GaInAl2Te3Se (Immm, no. 71) was studied in DFT (r2SCAN) (remark: doubtful: the cell and its end members may not have kept one structure), where its enthalpy of mixing ΔH_mix from the Immm end members In3GaTe3Se and Al3GaTe3Se equals 19.64 meV/atom.